When a ferromagnetic Ni(100) slab with one Ru-for-Ni substitution 1.7 Å below the surface is calculated with r2SCAN+rVV10 on rescaled rev-vdW-DF2 geometries (remark: the same calculation in rev-vdW-DF2 missed its lab check on pure metals), the ΔE for host + Ru(s) → host with Ru replacing one Ni + Ni(s, ferromagnetic) is 0.41 eV and the energy of the impurity at this site relative to the same kind of site 5.2 Å deep (negative means more stable here) is -0.01 eV.
When the P_Cu defect 3.6 Å below the Cu(100) surface is calculated with r2SCAN+rVV10 on rescaled rev-vdW-DF2 geometries (remark: the same calculation in rev-vdW-DF2 missed its lab check on pure metals), the substitutional impurity formation energy (μ_P set by gaseous PH3 minus 3/2 H2, μ_Cu by bulk solid Cu) is -0.05 eV and the energy of the impurity at this site relative to the same kind of site 5.4 Å deep (negative means more stable here) is 0.07 eV.
We ran RPBE on rescaled rev-vdW-DF2 geometries on a ferromagnetic Co(0001) slab with one Zn-for-Co substitution 1.9 Å below the surface (remark: the same calculation in rev-vdW-DF2 missed its lab check on pure metals) and found that its ΔE for host + Zn(s) → host with Zn replacing one Co + Co(s, ferromagnetic) is 0.33 eV and its energy of the impurity at this site relative to the same kind of site 4.0 Å deep (negative means more stable here) is 0.12 eV.
We ran r2SCAN+rVV10 on rescaled rev-vdW-DF2 geometries on Sb-doped stepped Mo(321) (one dopant atom on the Mo site 0.7 Å below the surface) (remark: the same calculation in rev-vdW-DF2 missed its lab check on pure metals) and found that its substitutional impurity formation energy (μ_Sb set by gaseous SbH3 minus 3/2 H2, μ_Mo by bulk solid Mo) is -3.15 eV and its energy of the impurity at this site relative to the same kind of site 4.0 Å deep (negative means more stable here) is -2.55 eV.
When Cl in place of one Si atom in the top plane of the Ru/Si-terminated CsCl-type RuSi(110) surface (Cl shifts off the site during geometry optimization) is calculated with rev-vdW-DF2 (remark: this method missed its lab check on pure metals), the Cl-for-Si substitutional energy with μ(Cl) = E(HCl, gas) − ½E(H2, gas) and μ(Si) = E(solid Si) per atom is 0.65 eV and the energy of the impurity at this site relative to the same kind of site 4.2 Å deep (negative means more stable here) is -4.00 eV.
When I placed in a single Ti vacancy 4.2 Å below the γ-TiAl(110) surface with Al termination (indices given with respect to the four-atom unit cell) is calculated with RPBE on rescaled rev-vdW-DF2 geometries (remark: the same calculation in rev-vdW-DF2 missed its lab check on pure metals), the I-for-Ti substitutional energy with μ(I) = E(HI, gas) − ½E(H2, gas) and μ(Ti) = E(solid Ti) per atom is 3.33 eV.
We ran rev-vdW-DF2 on the As_Rh defect 4.0 Å below the Rh(110) surface (remark: this method missed its lab check on pure metals) and found that its substitutional impurity formation energy (μ_As set by gaseous AsH3 minus 3/2 H2, μ_Rh by bulk solid Rh) is -0.98 eV and its energy of the impurity at this site relative to the same kind of site 5.2 Å deep (negative means more stable here) is -0.03 eV.
When Ge at an Ti site in a-TiN (avg. over sites) is calculated with r²SCAN (remark: not checked against measurements; a learned potential made the glass), the E_sub (vs. bulk Ge and bulk Ti) is 4.29 eV.
We ran rev-vdW-DF2 on nitrogen replacing one host atom in the outermost plane of the ruthenium (10-11) surface (N shifts off the site during geometry optimization) (remark: this method missed its lab check on pure metals) and found that its substitutional impurity formation energy (μ_N set by gaseous NH3 minus 3/2 H2, μ_Ru by bulk solid Ru) is 0.88 eV and its energy of the impurity at this site relative to the same kind of site 4.4 Å deep (negative means more stable here) is -3.18 eV.
When substitutional Ge at the Mo site 4.1 Å below the Si-terminated Mo3Si(110) surface is calculated with r2SCAN+rVV10 on rescaled rev-vdW-DF2 geometries (remark: the same calculation in rev-vdW-DF2 missed its lab check on pure metals), the substitution energy of Ge for Mo relative to bulk Ge and bulk Mo is 1.82 eV.
When Zn at an W site in a-W2N (avg. over sites) is calculated with PBEsol on r2SCAN geometries (remark: not checked against measurements; a learned potential made the glass), the E_sub (vs. bulk Zn and bulk W) is 0.26 eV.
When one Si atom filling a single Al vacancy 2.2 Å beneath the Al/Ir-terminated (110) facet of IrAl is calculated with RPBE on rescaled rev-vdW-DF2 geometries (remark: the same calculation in rev-vdW-DF2 missed its lab check on pure metals), the substitution energy of Si for Al relative to bulk Si and bulk Al is 0.60 eV and the energy of the impurity at this site relative to the same kind of site 4.4 Å deep (negative means more stable here) is -0.33 eV.
When carbon incorporated at one Si lattice site 5.3 Å beneath the ZrSi2(021) surface (Si-terminated) (axes c < a < b) is calculated with BEEF-vdW on rescaled rev-vdW-DF2 geometries (remark: the same calculation in rev-vdW-DF2 missed its lab check on pure metals), the ΔE for host + CH4(g) → host with C in place of one Si + 2 H2(g) + Si(s) is 4.37 eV.
When a single P-for-Si substitution 0.5 Å deep in the Si/Ti-terminated C54-TiSi2(131) slab (indexed with a < b < c) is calculated with rev-vdW-DF2 (remark: this method missed its lab check on pure metals), the substitutional impurity formation energy (μ_P set by gaseous PH3 minus 3/2 H2, μ_Si by bulk solid Si) is -0.92 eV and the energy of the impurity at this site relative to the same kind of site 4.6 Å deep (negative means more stable here) is -0.14 eV.
We ran RPBE on rescaled rev-vdW-DF2 geometries on Si in place of one Mo atom 4.6 Å below the Mo/Si-terminated tetragonal MoSi2(110) surface (remark: the same calculation in rev-vdW-DF2 missed its lab check on pure metals) and found that its substitution energy of Si for Mo relative to bulk Si and bulk Mo is 4.46 eV.
When one titanium atom incorporated on the silicon sublattice in the outermost plane of the silicon-terminated (10-12) face of NbSi2 is calculated with rev-vdW-DF2 (remark: this method missed its lab check on pure metals), the substitution energy of Ti for Si relative to bulk Ti and bulk Si is 1.19 eV and the energy of the impurity at this site relative to the same kind of site 4.1 Å deep (negative means more stable here) is 0.22 eV.
When Al/Ru-terminated RuAl(110) with one Ru atom in the outermost plane replaced by Ti is calculated with rev-vdW-DF2 (remark: this method missed its lab check on pure metals), the substitution energy of Ti for Ru relative to bulk Ti and bulk Ru is -0.76 eV and the energy of the impurity at this site relative to the same kind of site 4.2 Å deep (negative means more stable here) is -0.69 eV.
We ran RPBE on rescaled rev-vdW-DF2 geometries on substitutional Ru at the Ta site 1.3 Å below the Al-terminated Al3Ta(110) surface (remark: the same calculation in rev-vdW-DF2 missed its lab check on pure metals) and found that its substitution energy of Ru for Ta relative to bulk Ru and bulk Ta is 0.10 eV and its energy of the impurity at this site relative to the same kind of site 4.0 Å deep (negative means more stable here) is 0.14 eV.
When one nickel atom incorporated on the tungsten sublattice of tetragonal WSi2 at 1.2 Å below the silicon-terminated (112) face is calculated with BEEF-vdW on rescaled rev-vdW-DF2 geometries (remark: the same calculation in rev-vdW-DF2 missed its lab check on pure metals), the substitution energy relative to bulk W and ferromagnetic bulk Ni is 0.68 eV and the energy of the impurity at this site relative to the same kind of site 5.1 Å deep (negative means more stable here) is -0.69 eV.
When As in place of one Al atom in the top plane of the Al-terminated Al3Ti(110) surface is calculated with r2SCAN+rVV10 on rescaled rev-vdW-DF2 geometries (remark: the same calculation in rev-vdW-DF2 missed its lab check on pure metals), the substitutional impurity formation energy (μ_As set by gaseous AsH3 minus 3/2 H2, μ_Al by bulk solid Al) is -1.67 eV and the energy of the impurity at this site relative to the same kind of site 5.4 Å deep (negative means more stable here) is -0.83 eV.
We ran rev-vdW-DF2 on titanium replacing one host atom in the outermost plane of the tungsten (110) surface (remark: this method missed its lab check on pure metals) and found that its substitution energy of Ti for W relative to bulk Ti and bulk W is -1.04 eV and its energy of the impurity at this site relative to the same kind of site 4.4 Å deep (negative means more stable here) is -0.17 eV.
We ran BEEF-vdW on rescaled rev-vdW-DF2 geometries on Sb in place of one Si atom 1.4 Å below the Si-terminated MnP-type RhSi(011) surface (axes b < a < c, Sb relaxes off the site) (remark: the same calculation in rev-vdW-DF2 missed its lab check on pure metals) and found that its substitutional impurity formation energy (μ_Sb set by gaseous SbH3 minus 3/2 H2, μ_Si by bulk solid Si) is -0.56 eV and its energy of the impurity at this site relative to the same kind of site 4.2 Å deep (negative means more stable here) is -0.62 eV.
We ran PBEsol on r2SCAN geometries on Al on Ru's site in amorphous Ru70Ta30 (mean over sites) (remark: not checked against measurements; a learned potential made the glass) and found that its E_sub (vs. bulk Al and bulk Ru) is -0.77 eV.
We ran RPBE on rescaled rev-vdW-DF2 geometries on one sulfur atom incorporated on the silicon sublattice of NiSi at 4.9 Å below the Ni/Si-terminated (111) face (cell edges b₀ < a₀ < c₀) (remark: the same calculation in rev-vdW-DF2 missed its lab check on pure metals) and found that its substitutional formation energy E_f (μ_S from gaseous H2S minus H2, μ_Si from bulk solid Si) is 1.43 eV.